Simulation summary

Q: What does PBE+D3(BJ) give for ordered W$_{0.75}$Mo$_{0.25}$S$_2$ (#44) (-4.5% axial strain in the [100] direction)?
A: The strain energy is 29.94 meV per atom and the σ (uniaxial, tension positive) is -12.79 GPa.

Q: What does GGA-PBE give for PtNi3Si4 (P21) (+4.5% uniaxial strain along [001], other dimensions held) (remark: doubtful)?
A: The strain energy is 16.98 meV per atom.

Task: estimate the MACE-MPA-0 (machine-learned potential) result for mercury barium copper oxide (HgBa$_2$CuO$_4$) (#123) (+0.5% axial strain in the [100] direction).
Answer: strain energy 0.151 meV per atom and σ (uniaxial, tension positive) 0.517 GPa

Task: estimate the PET-OMat-S (machine-learned potential) result for scandium indium gallium nitride (Sc$_2$InGa$_3$N$_6$) (#6) ((010) in-plane biaxial strain of +0.75%).
Answer: strain energy 1.534 meV per atom and avg. in-plane stress (+ = tension) 2.978 GPa

Task: estimate the SevenNet-l3i5 (machine-learned potential) result for chromium tungsten hafnium nitride (Cr$_2$WHfN$_4$) (#156) ((0001) in-plane biaxial strain of -3%).
Answer: strain energy 18.99 meV per atom and avg. in-plane stress (+ = tension) -11.82 GPa

Q: What does r²SCAN give for Cs2Zn3ZrF12 (R-3m) (+1.2% biaxial strain in the (0001) plane)?
A: The strain energy is 1.245 meV per atom and the avg. in-plane stress (+ = tension) is 1.208 GPa.

Q: What does GGA-PBEsol give for hafnium cobalt germanide (HfCo$_6$Ge$_6$) (#191) (+2.4% biaxial strain parallel to (0001), zero out-of-plane strain) (remark: doubtful)?
A: The strain energy is 17.84 meV per atom.

Q: What does CHGNet 0.3.0 (machine-learned potential) give for Cr$_2$S$_3$ (dichromium trisulfide) (#148) (+2.4% axial strain in the [0001] direction)?
A: The strain energy is 1.514 meV per atom and the σ (uniaxial, tension positive) is 1.166 GPa.

Q: What does PET-OMat-S (machine-learned potential) give for Si$_6$GeSn$_5$ (#8) (+4.5% [010]/[001] shear strain)?
A: The strain energy is 4.218 meV per atom and the shear stress component is 1.053 GPa.

Q: What does PET-OMat-S (machine-learned potential) give for PtPdNi2Si4 (Pm) (+1.6% biaxial strain in the (001) plane)?
A: The strain energy is 4.615 meV per atom and the avg. in-plane stress (+ = tension) is 3.265 GPa.

Task: estimate the PET-OMat-S (machine-learned potential) result for NiFe (P4/mmm) (+4.5% shear strain between [001] and [110]).
Answer: strain energy 5.721 meV per atom and shear stress component 3.640 GPa

Task: estimate the LDA result for GeSi3 (Fmm2) (-1% biaxial strain in the (100) plane).
Answer: strain energy 2.348 meV per atom and avg. in-plane stress (+ = tension) -1.781 GPa